## Na$_2$O$_6$PbRh$_2$ (C2/m, No. 12)
r2SCAN meta-GGA results
computed band-gap energy: 1.3 eV

## Cd$_2$NpO$_8$Rh (Cmmm, No. 65)
HSE06 hybrid DFT results
computed band-gap energy: 1.8 eV